First-principles data

an O vacancy in a stack of monoclinic HfO2(010) between TiN(001) electrodes, 6.9 Å from the electrode's outer plane at interface 1, in the monoclinic HfO2, at a site bonded to 4 Hf, 9.4×10¹³ per cm²
functional: DFT-r2SCAN
remark: one site in one model; not checked against measurements
formation energy with E_F at the electrode Fermi level, relative to O2 molecules: 6.56 eV
scavenging energy to move this site's O into the electrode (negative if favourable), on an inner site of the electrode's N, which is pushed towards the interface or into it: 6.66 eV
O scavenging energy with this site's O substituting at an already empty N site in the electrode (negative = energy gain): 2.00 eV
energy to move O from this site to the nearer interface (negative if favorable): 0.44 eV